Compound & Space group & Functional & Fermi-level DOS projected onto In 5s orbitals (per eV per In atom) & Fermi-level DOS projected onto In 5p orbitals (per eV per In atom) & Fermi-level DOS projected onto Ga 4s orbitals (per eV per Ga atom) & Fermi-level DOS projected onto Ga 4p orbitals (per eV per Ga atom) & Fermi-level DOS projected onto Sn 5s orbitals (per eV per Sn atom) & Fermi-level DOS projected onto Sn 5p orbitals (per eV per Sn atom) \\
\hline
In$_6$Ga$_2$Sn & C2/m & r²SCAN & 0.13 & 0.31 & 0.11 & 0.31 & 0.082 & 0.47 \\